Computed values

* K₃Ir₄Sn₄ [I4̄3m, no. 217]: r²SCAN+rVV10 volume 24 Å3/atom
* Mo₄ReP₅ [Amm2, no. 38]: r2SCAN volume 14 Å3/atom
* MgCd5As2Cl6 [P-3m1]: r²SCAN+rVV10 volume 26 Å3/atom
* BeNH [P4/nmm, no. 129]: r²SCAN+rVV10 volume 7 Å3/atom